First-principles data

With r2SCAN+rVV10, we obtain for the Mössbauer signal from 119Sn nuclei in SnC2O4 (tin(II) oxalate) in C2/c an isomer shift against CaSnO3 or SnO2 (Sn) of 3.59 mm/s, a quadrupole splitting (Sn) of 1.88 mm/s, a field gradient Vzz (Sn) of -22.3 ×10²¹ V/m² and a field gradient's asymmetry (Sn) of 0.35. Calculations on the 119Sn Mössbauer spectrum of Ca3SnCl8 in R-3m with r2SCAN+rVV10 yield an isomer shift against CaSnO3 or SnO2 (Sn) of 4.39 mm/s, a quadrupole splitting (Sn) of -0.38 mm/s, a field gradient Vzz (Sn) of 4.57 ×10²¹ V/m² and a field gradient's asymmetry (Sn) of 0.00. Calculations on the Mössbauer signal from 119Sn nuclei in Sn2SbSe3 in Immm with r2SCAN+rVV10 yield an isomer shift against CaSnO3 or SnO2 (Sn) of 3.59 mm/s, a quadrupole splitting (Sn) of 0.27 mm/s, a field gradient Vzz (Sn) of -2.98 ×10²¹ V/m² and a field gradient's asymmetry (Sn) of 0.70. With r2SCAN+rVV10, we obtain for the Mössbauer signal from 119Sn nuclei in SnSbAs in P3m1 an isomer shift against CaSnO3 or SnO2 (Sn) of 2.41 mm/s, a quadrupole splitting (Sn) of 0.08 mm/s, a field gradient Vzz (Sn) of -0.97 ×10²¹ V/m² and a field gradient's asymmetry (Sn) of 0.00.